Computed values

1. pristine cobalt (0001) substrate, surface Co atom (bonded to H and 9 Co; level with the adsorbate-free surface's top heavy atom; one of 2 alike) beside reacted PH3 (split into PH2 (on Co) and H (on Co)), surface coverage 1.19 nm⁻²: RPBE ΔSCF on r²SCAN+rVV10 geometries (remark: its lab check passed, but had no case like this; other products may be lower; about the mean of a spin-split line) EB(Co 2p3/2) − EB(substrate Co 2p3/2) -0.13 eV